Simulation summary

formula & symmetry & functional & remark & result \\
\hline
Ge$_{2}$Hf$_{3}$Zr & Fmm2 & r²SCAN & - & modulus of rigidity 99.5 GPa; Young's modulus (Y) 241 GPa; Poisson coefficient 0.21; volumetric mass density 11 g/cm³; bulk modulus 138 GPa; universal anisotropy index A^U 0.09 \\
I$_{6}$RbSr$_{2}$Tl & R3 & r2SCAN+rVV10 & - & theoretical minimum direct band gap with spin-orbit coupling 3.75 eV \\
LiO$_{5}$PTe & P-1 & r2SCAN shifted to the HSE06 gap & - & refractive index n at 36° from [100] (λ = 589 nm) 1.77; 589 nm refractive index along an indicatrix axis inclined at 17° to b 1.92; refractive index at 589 nm at 63° to the c axis 1.93 \\
MnSe$_{4}$Sn & P2/m & HSE & - & theoretical VBM–CBM gap 0.00 eV \\
In$_{4}$SnTe$_{7}$ & Pmn2$_{1}$ & r2SCAN+rVV10 & - & occupation n_5s per In atom 1.1; band center ε_5s − E$_{VBM}$ of occupied In states -6.06 eV; occupation n_5p per In atom 1.7; occupation n_5s per Sn atom 1.9; band center ε_5s − E$_{VBM}$ of occupied Sn states -6.05 eV; occupation n_5p per Sn atom 1.9 \\
Bi$_{12}$LaNi$_{4}$ & Im-3 & r2SCAN+rVV10 & - & atomic volume 26.2 Å³/atom \\
F$_{4}$InTi & C2/c & r2SCAN+U & - & average net Bader charge per In atom 0.94 e; average net Bader charge per Ti atom 2.22 e; average net Bader charge per F atom -0.79 e \\
Hg4ZnTe5 & R3m & r2SCAN+rVV10 & - & mean Hg Bader volume 29.6 Å^3; mean Zn Bader volume 18.3 Å^3; mean Te Bader volume 39.5 Å^3 \\
Cu$_{2}$In$_{3}$NiScZr$_{2}$ & Amm2 & r²SCAN & metallic, and in good metals electrons carry most of the heat & bulk-to-shear modulus ratio 2.02; longitudinal sound velocity 5.00 km/s; transverse elastic wave velocity v$_{t}$ 2.73 km/s; Debye-averaged speed of sound 3.05 km/s; Debye temperature T$_{D}$ 345 K; lower limit of lattice thermal conductivity 0.84 W/mK \\
Na6CrCl8 & I4/mmm & r2SCAN+U & - & mean Cr spin moment together with the spin it induces in its surroundings 4 Bohr magnetons \\
C7H17Cl3NOTa & P-1 & r²SCAN & - & r2SCAN E$_{g}$ w/o SOC 3.34 eV \\
La2CuMnS5 & Cmc21 & r²SCAN & - & PDOS(E$_{F}$) of lanthanum 5d orbitals per eV per atom of La 0.10; PDOS(E$_{F}$) of lanthanum 4f orbitals per eV per atom of La 0.024; PDOS(E$_{F}$) of copper 3d orbitals per eV per atom of Cu 0.58; PDOS(E$_{F}$) of manganese 3d orbitals per eV per atom of Mn 0.53; PDOS(E$_{F}$) of sulfur 3p orbitals per eV per atom of S 0.33 \\
N$_{12}$P$_{6}$SeZn$_{4}$ & I-43m & r²SCAN & - & first-order pressure coefficient of the electronic gap 49.1 meV/GPa; theoretical bandgap volume deformation potential α$_{V}$ -8.15 eV; theoretical V(∂E$_{g}$^dir/∂V) -8.66 eV; bulk modulus 166 GPa \\
Nb3ZnC & Cmcm & r²SCAN & - & occupation n_4d per Nb atom 4.3; Nb 4d-band center vs. E$_{F}$ (occupied states) -2.34 eV; occupation n_3d per Zn atom 9.9; Zn 3d-band center vs. E$_{F}$ (occupied states) -7.13 eV; occupation n_2p per C atom 3.2; C 2p-band center vs. E$_{F}$ (occupied states) -4.17 eV \\
Na$_{4}$S$_{8}$U$_{3}$ & R-3m & r2SCAN+rVV10 & - & d$_{NN}$(Na–S) 2.65 Å; d$_{NN}$(U–S) 2.70 Å \\
AmCs$_{2}$O$_{12}$Te$_{3}$ & R-3m & r²SCAN & - & m$_{e}$* (DOS) 5.8 m₀; effective density of states at the conduction band edge at 300 K 3.5e+20 cm⁻³; gap to the next-higher conduction band in the same spin channel 0.01 eV; m$_{h}$* 11 m₀; m*$_{DOS}$,h 7.3 m₀; effective density of states in the valence band at 300 K 4.9e+20 cm⁻³ \\